Simulation summary

rhombohedral TlCdN3O6 [R3], Se at the O position (site 1 of 2), with 16.7% selenium; HSE06 hybrid DFT (remark: doubtful); mean distance from the doped site to its nearest neighbour 1.848 Å
NaBiHf2O6 [R3], P substituting for O (2-fold site), 1 in 18; DFT (PBEsol); net spin moment of the cell 1 μB; largest spin moment on one atom 0.501 μB
cubic SnPdBa (001) [P2_13], 14.2-Å-thick slab; BEEF-vdW; work function 3.52 eV
trigonal Ni4Co3Fe3 [P3m1]; DFT (PBEsol); lattice constant a 2.460 Å; lattice constant c 20.20 Å